Calculated properties

* fluorinated wurtzite ZnO(10-10) slab, 11.9 F per nm², surface Zn atom (bonded to 2 F and O, and to O of the adsorbate; 0.2 Å below the adsorbate-free surface's top heavy atom) beside intact adsorbed iPrOH, surface concentration Γ = 0.75 nm⁻²: HSE06 ΔSCF on r²SCAN+rVV10 geometries (remark: its lab check passed, but had no case like this; the surface is metastable, as it has a lower form; a bond of the surface opens) core-level Zn 2p3/2 binding-energy shift (relative to the substrate's own line) 0.86 eV